{"formula": "amorphous Al2O3 with 7.2 OH per nm²", "case": "reaction SiH2Cl2 → SiH2Cl* + Cl* (with one of the surface's OH pulled off it and onto the Si, so that the unit has no bond to the surface), 1.11 nm² cell", "xc": "r2SCAN+rVV10", "remark": "a product has no bond to the surface, and might desorb; one patch of a glass that a learned potential made; other bonds change too; the slab has a lower form", "length of the new Si-O bond in the product [Å]": 1.61, "length of the new Cl-Al bond in the product [Å]": 2.66}
{"formula": "Si(100)-(2×1), with one H on each dimer atom", "case": "reaction Si-H* + Hf(OiPr)4 → Si-OiPr* + HfH(OiPr)3 (Hf(OiPr)4 = tetraisopropoxohafnium), 2.36 nm² cell", "xc": "r2SCAN+rVV10", "length of the new Si-O bond in the product [Å]": 1.65}
{"formula": "OH-terminated wz-CoO(0001), 5.7 bridge-bonded OH per nm², a model for cobalt's native oxide", "case": "reaction O-H* + SiMe2(NMe2)2 → O-SiMe2(NMe2)* + HNMe2 (SiMe2(NMe2)2 = bis(dimethylamino)dimethylsilane), 1.40 nm² periodic slab model", "xc": "r2SCAN+rVV10", "length of the new Si-O bond in the product [Å]": 1.64}